Within PBEsol, Fe6AlCd (Pm-3) (1 + 1 superlattice) is found to have a net magnetic moment μ of 1.6 Bohr magnetons per atom.
Within PBEsol, HfCrCu6 (P4/mmm) (1 + 1 superlattice) (remark: doubtful) is found to have a DOS within ~0.4 eV of EF of 0.706 states/eV per atom and a max. atomic spin moment ms of 3.283 μB.